Calculations on a Si atom (in H8NSi3; bonded to 2 H and N, and to 3 O of the surface) of reacted trisilylamine (split into H8NSi3 (on Al and O) and H (on Al)) on bare, unpassivated (0001) surface of the α polymorph of Al2O3 (surface concentration Γ = 0.73 nm⁻²) with HSE06 ΔSCF on r2SCAN+rVV10 geometries (remark: not checked against measurements; other products may be lower) yield a Si 2p3/2 XPS chemical shift vs. the Si atom bonded to 3 H and N in the free SiH3(NSi2H6) molecule of -0.86 eV.